r2SCAN+rVV10 run on Ir(111) covered by a quarter monolayer of fcc-hollow O in a (2×2) structure, band of the bend of CH bonded to two C and Ru (the 6th highest in wavenumber of 6 such; 3 modes per cell) at the reacting site after the step Ru(EtCp)2 → C14H17Ru* + H* (Ru(EtCp)2 dissociates at a C-H bond of an ethyl's CH3), 1.0 nm² cell (remark: not checked against measurements; the product may have lower forms) finished: surface-normal component of the infrared intensity per cell = 1.7 km/mol
r2SCAN with semicore states run on amorphous ternary oxide containing indium and gallium in a mole ratio of 1 to 2, O atom (bonded to 1 In and 2 Ga at 1.80 to 2.14 Å), defect-free, quenched sample 7 (remark: such values missed their lab check; a learned potential made the glass) finished: ¹⁷O quadrupolar coupling constant C_Q = 4.35 MHz
HSE06 run on sapphire (aluminum(III) oxide), Ni at the Al position, charge -2, spin 1/2, about C1 symmetry, nucleus: O with 3 Al at 1.79 to 1.90 Å and 1 Ni at 2.24 Å, 2.24 Å from the atom with the most spin finished: smallest-magnitude principal value of the ¹⁷O hyperfine tensor = -21.5 MHz, ¹⁷O HFC principal value A_ii (second largest in magnitude) = -21.6 MHz, principal component of A(¹⁷O) with the largest absolute value = -34.1 MHz, core-polarization contribution to the ¹⁷O isotropic hyperfine coupling constant = 2.44 MHz
HSE06 run on Ga7AlAs8 [F-43m], Ta on Al's site, an ordered alloy, with the pure elements as reservoirs (remark: a hybrid suits this metal reservoir poorly; not checked against measurements) finished: formation energy with the Fermi level at midgap = 2.70 eV, ground-state defect charge for E_F − E_V = E_g/2 = 0.00 e, defect formation energy of the +2 charge state for E_F at the valence band edge = 1.92 eV, defect formation energy of the +1 charge state for E_F at the valence band edge = 2.08 eV, defect formation energy of the 0 charge state for E_F at the valence band edge = 2.70 eV